When a neutral vacant Nb site in Nb5Pt3 [P6_3/mcm] is calculated with DFT-r2SCAN, the M_tot(with vacancy) − M_tot(pristine) is 0.81 Bohr magnetons.

We ran DFT-r2SCAN on a neutral Pt vacancy in Ca2Pt3Ga [R-3m] and found that its M_tot(with vacancy) − M_tot(pristine) is 0.00 Bohr magnetons.

When a neutral N vacancy in Hf2ZnN [Cmcm] is calculated with DFT-r2SCAN, the M_tot(with vacancy) − M_tot(pristine) is 0.00 Bohr magnetons.

We ran DFT-r2SCAN on a neutral vacant Sr site in Sr4Ag3Cd [Pmm2] and found that its M_tot(with vacancy) − M_tot(pristine) is 0.00 Bohr magnetons.

When a neutral vacant O site in AgAlO2 [Pna2_1] is calculated with r2SCAN+rVV10, the M_tot(with vacancy) − M_tot(pristine) is 0.00 Bohr magnetons.

We ran r2SCAN+rVV10 on a neutral In vacancy in In2GeSe [I-42d] and found that its M_tot(with vacancy) − M_tot(pristine) is 0.00 Bohr magnetons.

When a neutral Sb vacancy in MgSb4Se7 [C2/m] is calculated with r2SCAN+rVV10, the M_tot(with vacancy) − M_tot(pristine) is 0.00 Bohr magnetons.

When a neutral vacant O site in TlPaO3 [Pm-3m] is calculated with DFT-r2SCAN, the M_tot(with vacancy) − M_tot(pristine) is 0.00 Bohr magnetons.

We ran DFT-r2SCAN on a neutral vacant O site in Bi4Ta2O11 [P-1] and found that its M_tot(with vacancy) − M_tot(pristine) is 0.00 Bohr magnetons.

When a neutral vacant Br site in La4AuBr5 [C2/m] is calculated with r2SCAN+rVV10, the M_tot(with vacancy) − M_tot(pristine) is 0.00 Bohr magnetons.

We ran r2SCAN+rVV10 on a neutral vacant Cd site in AgCdAlTe3 [I-42d] and found that its M_tot(with vacancy) − M_tot(pristine) is 0.00 Bohr magnetons.

When a neutral vacant Ag site in AgMgGaTe3 [C222_1] is calculated with DFT-r2SCAN, the M_tot(with vacancy) − M_tot(pristine) is 0.00 Bohr magnetons.

When a neutral vacant Cr site in Cr3Rh5 [Amm2] is calculated with DFT-r2SCAN, the M_tot(with vacancy) − M_tot(pristine) is 3.19 Bohr magnetons.

When a neutral O vacancy in La2NiRuO6 [P21/c] is calculated with DFT-r2SCAN, the M_tot(with vacancy) − M_tot(pristine) is 0.00 Bohr magnetons.

We ran DFT-r2SCAN on a neutral O vacancy in RuIr3O8 [Immm] and found that its M_tot(with vacancy) − M_tot(pristine) is -0.68 Bohr magnetons.

We ran DFT-r2SCAN on a neutral S vacancy in Hg4TeS3 [Pmn21] and found that its M_tot(with vacancy) − M_tot(pristine) is 0.00 Bohr magnetons.